Simulation summary

[DD-r2SCANH] Cs₂Pt₃Se₄ (space group Fmmm): theoretical energy gap = 2.50 eV
[GW (G0W0@HSE06)] InB₄PSb₂As₂ (space group P1): theoretical energy gap = 1.57 eV